Task: estimate the r²SCAN result for the (100) facet of monoclinic Sr2InSn intermetallic (P21/m, No. 11) (film thickness 18.7 Å).
Answer: γ_surf 0.71 J/m^2

Q: What does r²SCAN give for the (11-20) facet of rhombohedral vanadium silver sulfide V3AgS6 (R-3, No. 148) (film thickness 5.5 Å) (remark: doubtful: the reference from which the result counts may be unsound)?
A: The γ_surf is 0.34 J/m^2.

Task: estimate the HSE06 result for the (010) facet of monoclinic Sc6SbSe5 (C2/m, No. 12) (film thickness 5.8 Å) (remark: doubtful: it includes the strain energy of another functional's geometry).
Answer: γ_surf 0.88 J/m^2

Q: What does PBEsol+U give for the (110) facet of triclinic vanadium silver oxide V2AgO6 (P-1, No. 2) (film thickness 9.9 Å) (remark: doubtful: it includes the strain energy of another functional's geometry)?
A: The γ_surf is 0.42 J/m^2.